Formula	Space group	System	Functional	Result
CaCo2O6	P-31m	+1.5% uniaxial strain along [11-20]	PET-OMat-S (machine-learned potential)	lowest optical phonon at the zone centre (negative if imaginary) 168.1 cm⁻¹
Al4GeHfO10	Amm2	-	PET-MAD-S 1.6 (machine-learned potential)	lowest optical phonon at the zone centre (negative if imaginary) 110.6 cm⁻¹
GeI6TlY	P312	-	DFT (PBEsol)	lowest optical phonon at the zone centre (negative if imaginary) 16.39 cm⁻¹; mean electronic relative permittivity 5.686; long-wavelength refractive index (mean over directions) 2.385; birefringence (extraordinary less ordinary index) -0.129
AuK2LiS2	C2/m	-	r2SCAN meta-GGA	lowest optical phonon at the zone centre (negative if imaginary) 11.49 cm⁻¹; mean electronic relative permittivity 3.430; long-wavelength refractive index (mean over directions) 1.852
LiCNS	R3m	-	PET-OMAD-S (machine-learned potential)	lowest optical phonon at the zone centre (negative if imaginary) 103.4 cm⁻¹
In2N4ScY	P-42m	-	r2SCAN meta-GGA	lowest optical phonon at the zone centre (negative if imaginary) 117.8 cm⁻¹; mean electronic relative permittivity 6.404; long-wavelength refractive index (mean over directions) 2.531
FI2Y	P63/mmc	+1.5% biaxial strain in the (11-20) plane	r2SCAN+D3(BJ)	lowest optical phonon at the zone centre (negative if imaginary) 12.46 cm⁻¹
Lu2C3N6	R32	+2.25% biaxial strain in the (10-10) plane, other dimensions held	DFT (PBEsol)	lowest optical phonon at the zone centre (negative if imaginary) 92.32 cm⁻¹; mean electronic relative permittivity 3.907; long-wavelength refractive index (mean over directions) 1.977
Pd7Tl	I4/mmm	-	HSE06 hybrid DFT	lowest optical phonon at the zone centre (negative if imaginary) 77.71 cm⁻¹
GeInS	P4/nmm	-	MACE-MPA-0 (machine-learned potential)	lowest optical phonon at the zone centre (negative if imaginary) -47.66 cm⁻¹
As2O6Sr	C2/m	on the lattice of SrV2O6	DFT (PBEsol)	lowest optical phonon at the zone centre (negative if imaginary) 82.78 cm⁻¹; mean electronic relative permittivity 3.897; long-wavelength refractive index (mean over directions) 1.974
Cl6Cs2InLi	P-3m1	+1.5% uniaxial strain along [1-100]	DFT (PBEsol)	lowest optical phonon at the zone centre (negative if imaginary) 32.36 cm⁻¹
AlSnTe3	P-31m	-	r2SCAN+rVV10	lowest optical phonon at the zone centre (negative if imaginary) 32.04 cm⁻¹
C5Mn4	I4/m	-	HSE06 hybrid DFT	lowest optical phonon at the zone centre (negative if imaginary) 156.2 cm⁻¹
C4Nb2SiTa	P3m1	at 4.5 GPa	DFT (PBEsol)	lowest optical phonon at the zone centre (negative if imaginary) 70.78 cm⁻¹
MoRu3	P63/mmc	on the lattice of MoCo3	MACE-MPA-0 (machine-learned potential)	lowest optical phonon at the zone centre (negative if imaginary) 164.6 cm⁻¹